Computed values

Task: estimate the r²SCAN result for Mg₃Pt₁₂Bi in P4/mmm, #123.
Answer: density of states at the Fermi level 0.74 per eV per atom

Task: estimate the r²SCAN+rVV10 result for Ba2Bi4Sb in I4/mmm.
Answer: density of states at the Fermi level 0.62 per eV per atom

Task: estimate the r²SCAN result for Ti2FeCo3 in P-3m1.
Answer: density of states at the Fermi level 0.47 per eV per atom

Task: estimate the r²SCAN result for AcCu₂Al in R3̄m, #166.
Answer: density of states at the Fermi level 0.58 per eV per atom

Q: What does r²SCAN give for Fe₃Rh₁₂Ga in P4/mmm, #123?
A: The density of states at the Fermi level is 0.82 per eV per atom.

Q: What does r²SCAN give for Sc₂SbSe in Pmmn, #59?
A: The density of states at the Fermi level is 0.44 per eV per atom.

Q: What does r²SCAN give for NiCu₂Zn in I4̄m2, #119?
A: The density of states at the Fermi level is 0.30 per eV per atom.

Task: estimate the r²SCAN result for SrRhIrAs2 in I-4m2.
Answer: density of states at the Fermi level 0.41 per eV per atom